When the complex formed by a magnesium-for-silicon substitution and a magnesium-for-silicon substitution in 4H-SiC in P63mc (hk configuration on the Si sublattice, M = 2 μB (q = 0) and 3 μB (q = -1), metastable geometry in the 0 charge state) is calculated with r²SCAN + one-dimensional multiphonon theory with HSE06 coupling (remark: may be a broken-symmetry spin state; the spin is unsure; near or past the s-wave limit, so it only shows fast capture; such values missed their lab check badly, and real capture can be far faster), the direct multiphonon hole capture cross-section at 300 K, charge state -1 is 2.1e-13 cm².
We ran HSE06 + one-dimensional multiphonon theory on the complex formed by a gallium vacancy and a hydrogen interstitial defect in monoclinic Ga2O3 (Ga site surrounded by 4 O atoms averaging 1.84 Å away, m_tot(q = +2) = 2 μB, m_tot(q = +1) = 1 μB) (remark: the same atoms are lower as another defect; the carrier changes its orbital on the way; one vibration describes it poorly; the host also self-traps holes; from an extrapolated curve; the repulsion is overstated; such values missed their lab check badly, and real capture can be far faster) and found that its direct multiphonon hole capture cross-section at 300 K, charge state +1 is 1.4e-20 cm², its direct multiphonon hole capture cross-section at 150 K, charge state +1 is 1.9e-22 cm², its direct multiphonon hole capture cross-section at 450 K, charge state +1 is 1.1e-19 cm², its hole trapping coefficient at 300 K via direct multiphonon emission, trap charge state +1 prior to capture is 8.5e-14 cm³/s and its local Arrhenius activation energy of the cross-section for capturing a hole at charge +1, near 300 K is 0.14 eV.
When the complex formed by a carbon-for-oxygen substitution and a hydrogen interstitial defect in cubic In2O3 (spin state with total moment 0 μB for defect charge +3 and 1 μB for defect charge +2, metastable form of the defect at charge +3) is calculated with HISS + one-dimensional multiphonon theory with HSE06 coupling (remark: it has rearranged away from the named sites; one charge is never the lowest (negative U); from an extrapolated curve; other routes probably dominate; such values missed their lab check badly, and real capture can be far faster), the electron capture cross-section σn at 300 K via direct multiphonon emission, defect charge q = +3 before capture is 2e-15 cm².
We ran HISS + one-dimensional multiphonon theory with HSE06 coupling on Bi on La's site in hexagonal La2O3 in P-3m1 (net spin 0 μB at charge +2 and 1 μB at charge +1) (remark: one charge is never the lowest (negative U); one vibration describes it poorly; the host also self-traps holes; such values missed their lab check badly, and real capture can be far faster) and found that its direct multiphonon hole capture cross-section at 300 K, charge state +1 is 8e-17 cm².